Computed values

Task: estimate the DFT-r2SCAN result for SrLiAuGeS2Se2 in P1.
Answer: bulk modulus B 34 GPa